{"formula": "polar orthorhombic (Pca21) Hf0.5Zr0.5O2 with Sc on 12.5% of the cation sites and Mo on 6.25% of the cation sites", "case": "stress-free, one quasi-random Hf13Zr13Sc4Mo2O64 cell, single domain, axis 1 the long one and 3 along the polarization as counted from fluorite", "xc": "r²SCAN+rVV10", "remark": "not checked against measurements", "elastic stiffness C44 [GPa]": 85, "elastic stiffness C55 [GPa]": 77, "elastic stiffness C66 [GPa]": 116}
{"formula": "polar orthorhombic (Pca21) ZrO₂ with Sc on 6.25% of the cation sites and W on 3.12% of the cation sites", "case": "at zero stress, single quasirandom Zr₂₉Sc₂WO₆₄ supercell without domain walls, tensor axes: 1 long axis, 3 along P (P = 0 in fluorite)", "xc": "DFT-r2SCAN", "remark": "not checked against measurements", "elastic stiffness C44 [GPa]": 84, "elastic stiffness C55 [GPa]": 77, "elastic stiffness C66 [GPa]": 116}